- tetragonal Au₂MgCa (space group P4/mmm), neutral Mg-site vacancy (V_Mg), 32 atoms per supercell: DFT-PBEsol N(E) within ~0.4 eV of E_F 0.400 states/eV per atom
- (010)-oriented monoclinic Pb₃SeTe₂ surface (space group C2/c), d_slab = 20.2 Å: DFT (LDA) E_vac − E_VBM 4.89 eV
- BaSi2 (space group P4332): DFT-PBEsol heat of formation -0.41 eV atom⁻¹; vs lab value: BaSi2 (Pnma): formation enthalpy -36.6 kcal/mol (298 K)
- FeWO4Cl (space group P4/nmm), sheet, 2 layers: TASK (remark: not the ground state) net magnetic moment μ 0.71 Bohr magnetons per atom
- rhombohedral AlGa₆AsSb₆ (space group R3m), neutral Al antisite on the Sb site (Al_Sb) (site 5 of 6), 42-atom supercell, elemental reference states: DFT-HSE06 (remark: doubtful: it includes the strain energy of another functional's geometry) defect formation energy 2.12 eV
- Au3Cu2Ge (space group P4/mmm), (110) surface, 4.4 Å film: HSE12+SOC (remark: doubtful: it includes the strain energy of another functional's geometry) γ_surf 0.88 J/m^2
- triclinic MnAg₃P₂O₈ (space group P1̄), neutral O-site vacancy (V_O) (site 4 of 4), 42 atoms per supercell: r²SCAN+rVV10 M_tot per cell 12 μB, largest atomic spin magnetic moment 3.522 μB
- (100)-oriented tetragonal ThAsS surface (space group P4/nmm), d_slab = 4.0 Å: TM N(E) within ~0.2 eV of E_F 0.630 states/eV per atom
- trigonal Ga₄Te₃S (space group P3̄m1), Ga-site Cd (Cd_Ga) (site 2 of 4), 1/24 substitution: r²SCAN+D3(BJ)-ATM+SOC (remark: doubtful: it includes the strain energy of another functional's geometry) substitution energy E_sub 0.90 eV
- TaNb7N5 (space group Amm2), neutral Nb vacancy (site 2 of 4), 26-atom cell, from the pure elements: DFT-HSE06 (remark: doubtful: it includes the strain energy of another functional's geometry) defect formation energy 2.32 eV
- hexagonal AuLuSi (space group P6̄m2), Si-site Ga (Ga_Si), 1/8 substitution: DFT-PBEsol N(E) within ~0.4 eV of E_F 0.211 states/eV per atom
- (100)-oriented orthorhombic Zn₄HgS₃Se₂ surface (space group Imm2), d_slab = 7.9 Å: DFT-PBEsol CBM depth below vacuum 4.18 eV
- MgCd2Zn3O6 (space group Pm), Hg substituting for Cd (site 1 of 2), 1 in 4: DFT (LDA) (remark: doubtful: it includes the strain energy of another functional's geometry) substitution energy E_sub 1.47 eV
- monoclinic Mo₂TaS₃Se₃ (space group Cm), neutral Ta antisite on the Mo site (Ta_Mo) (next to 1 S and 5 Se), 27 atoms per supercell: rVV10 N(E) within ~0.4 eV of E_F 0.460 states/eV per atom
- rhombohedral AlPtSr₂ (space group R3m), neutral Sr self-interstitial (Srᵢ), 28 atoms per supercell: DFT-PBEsol N(E) within ~0.4 eV of E_F 0.825 states/eV per atom
- trigonal GaInCaF₆ (space group P312), neutral H interstitial (Hᵢ), 27 atoms per supercell: DFT-PBEsol M_tot per cell 1 μB, largest atomic spin magnetic moment 0.144 μB
- orthorhombic Zn₁₀Au₄RhIr (space group Cmmm): SCAN+rVV10 (remark: doubtful: it includes the strain energy of another functional's geometry) enthalpy of mixing ΔH_mix from the I4/mmm end members IrAu₂Zn₅ and RhAu₂Zn₅ 0.158 meV per atom
- tetragonal Ga₂NbV₂ (space group P4/mbm): DFT-r2SCAN cell volume per atom 14.9 A^3/atom
- C15 NbCo2 (space group Fd-3m), Sb substituting for Co, 25% Sb: PBEsol+DMFT long-time d-shell moment in the paramagnet (maximum over sites) 0.279 μB, instantaneous d-shell moment (maximum over sites) 1.768 μB
- MgCa₂Ba, (110) slab, approximately 12 Å thick, indexed in the unit cell of the ordered structure: DFT-PBEsol N(E) within ~0.2 eV of E_F 1.338 states/eV per atom
- ThSi2-type YSi2 (space group I41/amd), Cd substituting for Y, 1 in 18: DFT-r2SCAN N(E) within ~0.4 eV of E_F 0.410 states/eV per atom
- hexagonal Sn₂Rh₃Ca (space group P6mm), neutral Sn antisite on the Rh site (Sn_Rh), 36-atom supercell, elemental reference states: DFT-HSE06 (remark: doubtful: it includes the strain energy of another functional's geometry) defect formation energy 1.24 eV
- (101̄0)-oriented AlHf₂N MAX phase surface (space group P6₃/mmc), d_slab = 13.7 Å: r²SCAN+SOC theoretical VBM–CBM gap 0.00 eV
- AsSe2 (space group C2/m), sheet, 1 layer: rVV10 E_vac − E_VBM 5.19 eV